First-principles data

IrRhAu4Zn10 (Cmmm); DFT (PBEsol); DOS within ~0.4 eV of E_F: 0.281 states/eV per atom; ΔE_mix vs. I4/mmm IrAu2Zn5 and I4/mmm RhAu2Zn5: 0.055 meV atom⁻¹
Fe5Pt3 (Cmmm, #65), neutral v(Fe) (site 3 of 3), calculated in a cell of 32 atoms; r2SCAN+rVV10; DOS within ~0.4 eV of E_F: 0.665 states/eV per atom; electron spin polarization in an energy window around E_F: -59.81 %; cell spin magnetic moment: 63.1 μ_B; maximum site-projected spin moment: 3.251 μ_B